Calculations on AgCd2GaSe4 [I-42m] with r2SCAN+rVV10 yield a number of electrons in occupied 4p states per Ga atom of 1.7, a number of electrons in occupied 4p states per Se atom of 4.9 and an occupied Se 4p band centre relative to the VBM of -2.53 eV.
With DFT-r2SCAN, we obtain for LaY3Sc4O12 [Pm] a main component Vzz of the EFG tensor at La of -13.8 ×10²¹ V/m², an EFG asymmetry (La) of 0.31, a La quadrupolar coupling magnitude of 68.7 MHz and a highest NQR transition frequency for La of 14.6 MHz.
Calculations on ZnCaSi2O6 [C2/c] with r2SCAN shifted to the HSE06 gap yield an optical absorption edge at 1 μm⁻¹ (direct transitions only) of 6.38 eV, a theoretical onset–gap separation (E_onset − E_gap) of 0.34 eV, an optical absorption edge at 10 μm⁻¹ (direct transitions only) of 7.71 eV, a linear absorption coefficient (direct transitions, 589 nm) of 0.00 per μm and an ideal solar cell efficiency for a 0.5 μm thick absorber with direct absorption only of 0.0 %.
Calculations on AuNb14Ta [P4/mmm] with DFT-r2SCAN yield an interband part of Im ε(ω) at a photon energy of 0.5 eV of 76, an interband part of Im ε(ω) at a photon energy of 0.75 eV of 53, an interband part of Im ε(ω) at a photon energy of 1 eV of 45, an interband part of Im ε(ω) at a photon energy of 1.25 eV of 43, an interband part of Im ε(ω) at a photon energy of 1.5 eV of 35 and an interband part of Im ε(ω) at a photon energy of 2 eV of 26.
Calculations on RhYSi [P4/nmm] with DFT-r2SCAN yield an interband part of Im ε(ω) at a photon energy of 3 eV of 12 and an interband part of Im ε(ω) at a photon energy of 5 eV of 6.8.
Calculations on La4AsTeSe2 [P2/m] with r2SCAN+rVV10 yield an ε1 at 633 nm of 2.5 and an imaginary permittivity ε″ at 633 nm of 2.0.
With DFT-HSE06, we obtain for U3K4O10 [Cmmm] a highest U on-site moment magnitude within atom-centered spheres of 0.90 μB.
Calculations on GaV2Ta [P4/mmm] with DFT-r2SCAN yield an interband part of Im ε(ω) at a photon energy of 0.5 eV of 24, an interband part of Im ε(ω) at a photon energy of 0.75 eV of 23, an interband part of Im ε(ω) at a photon energy of 1 eV of 29, an interband part of Im ε(ω) at a photon energy of 1.25 eV of 34, an interband part of Im ε(ω) at a photon energy of 1.5 eV of 36 and an interband part of Im ε(ω) at a photon energy of 2 eV of 29.
With r2SCAN+U, we obtain for erbium nickelate [P21/c] an E_VBM − E_VBM(opposite spin) of 0.78 eV and a conduction band edge splitting ΔEc between spin channels of 1.31 eV.
With DFT-r2SCAN, we obtain for Ga2Pt9Nb [P4/mmm] a DOS(EF) (with SOC) of 0.40 per eV per atom.
With DFT-r2SCAN, we obtain for Er3O2F5 [Pnma] a shortest Er–O bond length of 2.17 Å and a shortest Er–F bond length of 2.18 Å.
Calculations on VLaF6 [Fm-3m] with r2SCAN+U yield a dE_g/dP of -13.0 meV/GPa, a theoretical volume deformation potential of the band gap aV of 1.05 eV, a theoretical volume deformation potential of the minimum direct band gap of 0.62 eV, a relative change in magnetic moment per unit volumetric strain, (dM/M)/(dV/V) of 0.04 and a bulk modulus B of 80.9 GPa.
Calculations on WTa3Ba2O12 [R-3m] with r2SCAN+U yield a shortest W–O bond length of 1.96 Å, a shortest Ta–O bond length of 1.98 Å and a shortest Ba–O bond length of 2.78 Å.
With r2SCAN shifted to the HSE06 gap, we obtain for BaSnB2O6 [R-3] a no(589 nm) of 1.75 and an index of refraction for c-polarized light (589 nm) of 1.69.
Calculations on Ti2MnZnO6 [R3] with r2SCAN+U shifted to the HSE06 gap yield an optical absorption edge at 1 μm⁻¹ (direct transitions only) of 3.43 eV, a theoretical onset–gap separation (E_onset − E_gap) of 0.03 eV, an optical absorption edge at 10 μm⁻¹ (direct transitions only) of 3.65 eV, a linear absorption coefficient (direct transitions, 589 nm) of 0.00 per μm and an ideal solar cell efficiency for a 0.5 μm thick absorber with direct absorption only of 1.5 %.
With DFT-r2SCAN, we obtain for ZrTlCsF6 [P312] an average volume per atom of 24 Å³ per atom.
Calculations on Ca6PdPt5 [Cmmm] with DFT-r2SCAN yield a bandwidth of hyperbolic dispersion of 0.00 eV and an average interband ε₂ between 800 and 2500 nm of 46.
Calculations on K2PdF4 [C2/m] with GW (G0W0@r2SCAN) yield a theoretical smallest direct gap of 6.40 eV, a quasiparticle weight at the valence band maximum of 0.79, a quasiparticle weight at the conduction band minimum of 0.79, a theoretical Eg (with SOC) of 6.21 eV and a theoretical lowest direct bandgap including spin-orbit interaction of 6.28 eV.
With r2SCAN+rVV10, we obtain for Hg2TlF [Pmmn] a density of states effective mass for electrons of 0.93 m_e, an effective DOS Nc (T = 300 K) of 2.3e+19 per cm³, a gap to the next-higher conduction band of 0.00 eV, a hole effective mass of 0.60 m_e, a valence band DOS mass of 2.1 m_e and a 300 K effective density of valence-band states NV of 7.6e+19 per cm³.
Calculations on Zr10In3Bi3 [P-62m] with DFT-r2SCAN yield a second-order elastic constant C11 of 175 GPa, a second-order elastic constant C12 of 103 GPa, a second-order elastic constant C13 of 45.5 GPa, a second-order elastic constant C33 of 201 GPa and a second-order elastic constant C44 of 41.6 GPa.
With r2SCAN+rVV10, we obtain for C16H10F10KNO [P-1] an E_hull of 416 meV/atom, a cohesive energy of 4.83 eV atom⁻¹ and a density of 1.82 g/cm3.
With DFT-r2SCAN, we obtain for Sn3Rh2Y3 [Cmcm] a number of electrons in occupied 5p states per Sn atom of 2.9 and a normalized first moment of the occupied Sn 5p projected density of states about EF of -2.64 eV.
Calculations on Al6Rh5Mg [Immm] with DFT-r2SCAN yield a reflectance dip wavelength of 420 nm and a reflectance at the local minimum of the reflection spectrum of 33 %.
With r2SCAN+rVV10, we obtain for AuRb6I2Br3 [C2/m] an E_hull of 27 meV/atom, a cohesive energy of 2.92 eV atom⁻¹, a density of 3.87 g/cm3 and a formation energy per atom including spin-orbit coupling of -1.561 eV atom⁻¹.